* am-InGaZnO4, Ga atom (bonded to 5 O; to 4 O without the defect; 3.17 Å from the defect) at an O vacancy (charge 0; the missing O was bonded to 2 Ga and 1 Zn; nearest metals Ga at 1.1 Å, Zn at 2.1 Å, Ga at 2.8 Å, Ga at 3.0 Å and Ga at 3.2 Å): LAK on r²SCAN geometries (remark: such values missed their lab check; a learned potential made the glass) quadrupole interaction constant C_Q of the ⁷¹Ga nucleus -12.4 MHz